| crystal | symmetry | case | method | remark | result |
|---|---|---|---|---|---|
| LaNiN | P42/mmc | Cl incorporated on the N sublattice (Cl_{N}), 1 out of 8 | r2SCAN+rVV10 | - | DOS within ~0.4 eV of E_F 0.484 states/eV per atom |
| Ir3Co11 | P-6m2 | - | HISS | doubtful: the cell isn't fully relaxed | DOS within ~0.4 eV of E_F 0.301 states/eV per atom; degree of spin polarisation around E_F -20.13 %; largest single-site spin moment (m_max) 2.471 μ_B |
| corundum-type V2O3 | R-3c | Sb substituting for V, 1 in 16 | r²SCAN | - | DOS within ~0.4 eV of E_F 0.431 states/eV per atom; degree of spin polarisation around E_F 99.59 %; net spin magnetisation per cell 30 μ_B; largest single-site spin moment (m_max) 1.721 μ_B |
| TaMnNi3Rh3 | Amm2 | - | GGA-PBEsol | - | DOS within ~0.4 eV of E_F 0.988 states/eV per atom; degree of spin polarisation around E_F 15.94 %; largest single-site spin moment (m_max) 3.250 μ_B; excess enthalpy over a mechanical mixture of P4/mmm TaMnRh6 and P4/mmm TaMnNi6 8.132 meV/atom |